Q: What does r2SCAN on HSE06 geometries give for Ir_Sn in rutile SnO2 (charge +1, spin 1, about D2h symmetry, nucleus: Sn with 6 O at 2.05 to 2.15 Å, 3.73 Å from the atom with the most spin, mean of 4 alike) (remark: the isotropic part lacks core polarization)?
A: The isotropic ¹¹⁹Sn hyperfine coupling a is 2.58 MHz and the axial ¹¹⁹Sn hyperfine coupling b (A∥ = a + 2b) is -1.80 MHz.